DFT results

r2SCAN run on In-Ga-Zn oxide (amorphous, 2:3:1 metal atomic ratio), In atom (bonded to 5 O; 3.18 Å from the defect) at interstitial H (charge -1; as a hydroxyl; nearest metals Zn at 2.5 Å, Ga at 2.6 Å, In at 2.8 Å, In at 2.9 Å and In at 3.0 Å) (remark: such values missed their lab check, which had only other elements; a learned potential made the glass; metals trap two of the electrons, and in HSE06 such forms are almost never as stable as charge +1; includes a lasting rearrangement of the glass) finished: ¹¹⁵In NQCC (C_Q) = -316 MHz, asymmetry parameter of the nuclear quadrupole interaction = 0.64
rev-vdW-DF2//r2SCAN+rVV10 run on dimer-reconstructed Si(100)-(2×1) surface with each dimer atom capped by one H, etch step (*Si)2SiCl2 + HCl(g) → (*Si)SiCl3 + *SiH (HCl breaking the Si-Si back bond; once the site has reacted with 1 HCl), surface area of 1.18 nm² per cell (remark: not checked against measurements; other bonds change too) finished: ΔE from the separated reactants to the product = 0.87 eV
r2SCAN+rVV10 run on polar orthorhombic (Pca21) Hf0.25Zr0.75O2 with uncompensated vacancies on 3.12% of the O sites, stress-free, one quasi-random Zr24Hf8O62 cell finished: mean Hf charge state from Bader partitioning, positive for electron loss = 2.71 e, mean Zr charge state from Bader partitioning, positive for electron loss = 2.59 e, mean O charge state from Bader partitioning, positive for electron loss = -1.35 e
HSE06 run on cristobalite-like germanium(IV) selenide in I4̄2d, No. 122, H interstitial defect, μ_i = μ_i(pure element) for every species (remark: not checked against measurements) finished: ΔH_f (E_F = E_VBM + E_g/2) = 0.82 eV, favored charge state for the Fermi level at the gap center = 1 e, formation energy at the VBM for charge state +1 = -0.42 eV, formation energy at the VBM for charge state -1 = 2.73 eV
r2SCAN-D4//ωB97X-D3(BJ) run on intermediate of the gas-phase silylation Ir(CH2CHCHCH2)Cp + SiH4 → Ir(CH2CHCHCH2)(SiH3) + CpH, singlet spin state, its reacting bonds limited to the old iridium–carbon and the new iridium–silicon (remark: not checked against measurements) finished: enthalpy relative to the separated reactants at 298 K = -65.9 kJ mol⁻¹
r2SCAN run on amorphous-phase In₂O₃, O atom (bonded to 4 In; 3.98 Å from the defect) at interstitial H (charge +1; as a hydroxyl; nearest metals In at 2.7 Å, In at 2.8 Å, In at 3.1 Å, In at 3.2 Å and In at 3.2 Å) (remark: not checked against measurements; a learned potential made the glass; includes a lasting rearrangement of the glass; without the cell's charged background, about 0.2 eV higher per unit of positive charge; with the core hole its sign may differ) finished: O 1s BE shift (initial state only) vs. mean O BE of the defect-free film = 0.63 eV, defect-induced initial-state shift in the O 1s binding energy of the same atom = -0.08 eV
r2SCAN run on interstitial H in a non-crystalline In-Ga-Zn mixed oxide (In:Ga:Zn = 3:1:1 by moles of metal), charge -1 (hydroxyl), O–In bond lengths 2.18, 2.30 and 2.42 Å, H to next O 2.05 Å (remark: a learned potential made the glass; this method's wavenumbers just missed their lab check) finished: harmonic ν(O-H) = 3591 cm⁻¹, length of the O–H bond = 0.972 Å, Bader charge on H = 0.58 e
r2SCAN run on In-Ga-Zn oxide (amorphous, 1:3:2 metal atomic ratio), O atom (bonded to 1 In and 2 Ga; 3.96 Å from the defect) at an O vacancy holding one H (charge +1; as H on metal; the missing O was bonded to 3 Ga; nearest metals Ga at 1.7 Å, Ga at 1.9 Å, Ga at 2.0 Å, Zn at 3.5 Å and Zn at 3.5 Å) (remark: such values missed their lab check; a learned potential made the glass) finished: electric quadrupole coupling constant C_Q of the O-17 nucleus = 5.51 MHz, asymmetry parameter of the nuclear quadrupole interaction = 0.18
RPBE-D3//r2SCAN+rVV10 run on N₂O/β-Si₃N₄(0001) with 6.0 F nm⁻² and 6.0 NH nm⁻², coverage 0.67 × 10¹⁴ cm⁻², molecular state (remark: not checked against measurements) finished: adsorption energy (negative if bound) = -0.20 eV
r2SCAN with HSE06 band edges run on beta-gallium sesquioxide in C2/m, No. 12, Fe-for-Ga substitution, 4i Wyckoff site, 6 O neighbours, mean distance 2.00 Å (remark: a further charge may be stable; the carriers may be the host's own; a charge may not be stable; this method missed its lab check) finished: q_max (stable charge states) = 2 e
r2SCAN ΔSCF on HSE06 geometries run on film of HfO₂ on SiO₂-covered Si(001), O atom (bonded to 2 Si at 1.65 to 1.66 Å with an angle of 138°; 2.3 Å from the defect's centre; 0.1 Å into the Si from the Si/SiO2 interface at the channel's upper face) at a Si dangling bond (backed by two Si and one O) with added Cl (charge 0; 0.2 Å into the Si from the Si/SiO2 interface at the channel's upper face) in a stack (remark: atoms' shifts narrowly missed their lab check; one small model of the interface; includes this model's interface dipole) finished: O 1s core-level shift (CLS) referenced to the mean binding energy within the a-SiO₂ on the channel's upper side in the absence of the defect = -0.82 eV
optB88-vdW//rev-vdW-DF2 run on splitting of SiBr₃CH₃* into SiBr₃* and CH₃* on the tetragonal WSi₂(112) surface with silicon as the outermost layer (remark: not checked against measurements) finished: energy change of the surface reaction, each species adsorbed on its own = -1.27 eV
HSE06 run on Sn on In's site beside a vacancy of Se in free-standing monolayer InSe (remark: such values missed their lab check) finished: (1+/0) defect level above the top of the valence band = 1.19 eV, donor ionization energy (1+/0) = 1.08 eV, defect level ε(+1/0) with respect to the vacuum level = -5.25 eV, acceptor ionization energy (0/1-) = 1.67 eV, (0/1-) defect level below the bottom of the conduction band = 0.59 eV, defect level ε(0/-1) with respect to the vacuum level = -4.76 eV
ωB97M-V//ωB97X-D3(BJ) run on gaseous Co(OSi(OH)3)Cp finished: energy of the doublet relative to the quartet = 31.3 kJ/mol
HISS run on HfZrO4 in Pc, Co on Hf's site, net spin 5 μB at charge 0 and 4 μB at charge -1 (remark: the same atoms are lower as another defect; such values missed their lab check) finished: vertical PL energy, conduction band electron captured by the defect at q = 0 = 3.57 eV, vertical optical transition energy for electron ionization at q = -1 = 6.29 eV
r2SCAN run on interstitial H near the interface of SiO2 on Si(001) under 1.5% biaxial compression, amorphous SiO₂ layer, 5.7 Å away from interface 1, bonded to 1 oxygen when the charge is +1 and to 1 silicon when it is -1 (remark: one site in one model; shallow levels aren't counted) finished: thermodynamically stable charge state with the Fermi level at the Si valence band maximum = 1 e, stable defect charge at the n-type limit of the Si gap (E_F = E_CBM) = -1 e